lanthanum magnesium nitride (LaMgN3) (space group P-1, #2) | DFT (r2SCAN) | principal component of the electric field gradient at the lanthanum site: 9.93 ×10²¹ V/m² | electric field gradient asymmetry η at the lanthanum nucleus: 0.73 | La NQCC (absolute value): 49.5 MHz | highest pure quadrupole resonance frequency of lanthanum: 9.99 MHz | principal component of the electric field gradient at the magnesium site: 0.92 ×10²¹ V/m² | electric field gradient asymmetry η at the magnesium nucleus: 0.37
Cs2LiAsS4 (space group Fddd, #70) | r²SCAN+rVV10 | m*h,a: 1.7 m₀ | hole eff. mass (b direction): 2.2 m₀ | c-axis hole effective mass: 6.1 m₀
sodium cerium bromide (Na2CeBr6) (space group P-31c, #163) | r²SCAN+rVV10 shifted to the HSE06 gap | refractive index for 589 nm light polarised normal to the c axis: 2.03 | index of refraction along c at a wavelength of 589 nm: 2.01
iron zinc carbide (Fe22ZnC6) (space group Fm-3m, #225) | DFT (r2SCAN) | net spin moment: 1.84 μB per atom
thallium mercury uranium bromide (Tl2HgUBr6) (space group P1, #1) | r²SCAN+U | average volume of thallium atoms by Bader partitioning: 33.5 Å^3 | average volume of mercury atoms by Bader partitioning: 45.3 Å^3 | average volume of uranium atoms by Bader partitioning: 20.3 Å^3 | average volume of bromine atoms by Bader partitioning: 41.0 Å^3
bismuth hafnium iridium oxide (BiHfIrO6) (space group P-31c, #163) | DFT (r2SCAN) | mean net atomic charge of Bi from Bader analysis: 2.10 e | mean net atomic charge of Hf from Bader analysis: 2.70 e | mean net atomic charge of Ir from Bader analysis: 2.00 e | mean net atomic charge of O from Bader analysis: -1.13 e
La-In-Al compound La6In2Al (space group P-62m, #189) | DFT (r2SCAN) | NN La–Al separation: 3.23 Å | NN La–In separation: 3.27 Å
AgZnGaS3 (space group Cm) | DFT (r2SCAN) | stiffness coefficient c44: 32.5 GPa | stiffness coefficient c55: 27.5 GPa | stiffness coefficient c66: 17.4 GPa | stiffness coefficient c15: 0.1 GPa | stiffness coefficient c25: -7.0 GPa | stiffness coefficient c35: 11.8 GPa
potassium cobalt rhodium chloride (KCoRhCl6) (space group C2, #5) | r²SCAN+U+rVV10 | n(K 3p) per atom summed over filled states: 6.0 | barycentre of the filled part of the K 3p band referenced to the valence band edge Ev: -12.22 eV | n(Co 3d) per atom summed over filled states: 7.2 | barycentre of the filled part of the Co 3d band referenced to the valence band edge Ev: -3.31 eV | n(Rh 4d) per atom summed over filled states: 7.6 | barycentre of the filled part of the Rh 4d band referenced to the valence band edge Ev: -2.03 eV
LaRhIrSnP (space group P4/nmm, #129) | DFT (r2SCAN) | ratio of absorption cross-section to particle volume for a small sphere suspended in water at wavelengths of 400 to 700 nm: 14 μm²/μm³ | ratio of absorption cross-section to particle volume for a small sphere suspended in water at wavelengths of 700 to 1350 nm: 5.3 μm²/μm³
lithium plutonium fluoride (Li2PuF8) (space group C2/m, #12) | DFT (r2SCAN) | NN Li–F separation: 1.96 Å | NN Pu–F separation: 2.07 Å
C14H14MoO6 (space group P-1, #2) | hybrid DFT (HSE06) | theoretical Eg (direct): 3.49 eV | bandgap calculated with spin–orbit coupling (SOC): 3.47 eV